Simulation summary

r²SCAN ΔSCF on r²SCAN+rVV10 geometries run on uncovered (111) face of CoSi2 with a terminal silicon–cobalt–silicon trilayer, surface Co atom (bonded to 7 Si, and to C of the adsorbate; 0.2 Å below the adsorbate-free surface's top heavy atom; one of 2 alike) beside reacted Co2(CO)8 (split into 2 × C4CoO4 (on Co and Si)), surface coverage 0.91 nm⁻² (remark: its lab check passed, but had no case like this; other products may be lower) finished: ΔE_B(Co 2p3/2) relative to the substrate line = 0.35 eV, ΔBE_initial(Co 2p3/2) vs. substrate peak = 0.50 eV, core-hole screening contribution to the Co 2p3/2 BE shift relative to the substrate signal = -0.15 eV
r²SCAN ΔSCF on r²SCAN+rVV10 geometries run on clean Co(0001), surface Co atom (bonded to 9 Co, and to O of the adsorbate; 0.1 Å above the adsorbate-free surface's top heavy atom; one of 5 alike) beside the adsorbed product of the step MoO2Cl2 → MoOCl2* + O*, surface coverage 1.19 nm⁻² (remark: its lab check passed, but had no case like this; the product may have lower forms; about the mean of a spin-split line) finished: ΔE_B(Co 2p3/2) relative to the substrate line = 0.07 eV, ΔBE_initial(Co 2p3/2) vs. substrate peak = 0.04 eV, core-hole screening contribution to the Co 2p3/2 BE shift relative to the substrate signal = 0.03 eV